DFT results

When the reaction I* + H* → HI(g) (recombinative desorption) at two bonded surface atoms (Si-I and Si-H) on H-terminated Si(110) except at the reaction site (periodic surface cell, 1.25 nm²) is calculated with transition-state theory on r²SCAN+rVV10 (remark: this method missed its lab check on barriers; the products lie above the transition state), the log10 of the rate constant of crossing the barrier in s⁻¹ (400 °C) is -7.5, the log10 of the rate constant of crossing the barrier in s⁻¹ (600 °C) is -2.4, the log10 of the rate constant of crossing the barrier in s⁻¹ (800 °C) is 0.7 and the log10 of the rate constant of crossing the barrier in s⁻¹ (1000 °C) is 2.9.
When the reaction O-Hf(C5H5)2Cl* + H2O → O-Hf(C5H5)2(OH)* + HCl (co-reactant's ligand exchange; following O-H* + HfCp2Cl2 → O-Hf(C5H5)2Cl* + HCl; the grafted Hf is bonded to one O of the surface) on low-cristobalite SiO$_{2}$(101) with 4.9 single silanol groups per square nanometre (periodic surface cell, 1.63 nm²) is calculated with transition-state theory on rev-vdW-DF2//r²SCAN+rVV10 (remark: r2SCAN+rVV10 missed its lab check on barriers; a higher saddle may lie on the way; the products lie above the transition state), the log10 of the rate constant of crossing the barrier in s⁻¹ (from the adsorbed state, 300 °C) is 4.5 and the log10 of the rate constant of crossing the barrier in s⁻¹ (from the adsorbed state, 400 °C) is 5.7.
We ran transition-state theory on r²SCAN+rVV10 on the reaction CH3* + H* → CH4(g) (recombinative desorption) at the two atoms of one dimer (Ge-CH3 and Ge-H) on otherwise Cl-covered Si(001)-2×1 (2.36 nm² cell) (remark: this method missed its lab check on barriers) and found that its log10 of the rate constant of crossing the barrier in s⁻¹ (400 °C) is -3.7, its log10 of the rate constant of crossing the barrier in s⁻¹ (600 °C) is 0.3, its log10 of the rate constant of crossing the barrier in s⁻¹ (800 °C) is 2.8 and its log10 of the rate constant of crossing the barrier in s⁻¹ (1000 °C) is 4.6.